Calculated properties

HSE06 predicts that the vacancy-S pair (V_N–S_N) in wurtzite GaN (charge +1, spin 1/2, about C1 symmetry, nucleus: Ga with 3 N at 1.95 to 1.96 Å and 1 Ga at 2.62 Å, 3.27 Å from the atom with the most spin) (remark: the isotropic part lacks core polarization) has a principal value of A(⁶⁹Ga) closest to zero of 369 MHz, a ⁶⁹Ga principal hyperfine coupling constant (second largest in magnitude) of 369 MHz and a gallium-69 hyperfine parameter along the principal axis of strongest coupling of 452 MHz.

HSE06 gives the Li-Ca pair (Li_i–Ca_Ga) in β-Ga2O3 (charge +1, spin 1/2, on the Ga site with 6 O at a mean 2.00 Å, about C1 symmetry, nucleus: Ga with 4 O at 1.80 to 1.91 Å, 1.91 Å from the atom with the most spin) (remark: the isotropic part lacks core polarization) a principal value of A(⁶⁹Ga) closest to zero of -68.2 MHz, a ⁶⁹Ga principal hyperfine coupling constant (second largest in magnitude) of -72.6 MHz and a gallium-69 hyperfine parameter along the principal axis of strongest coupling of -74.9 MHz.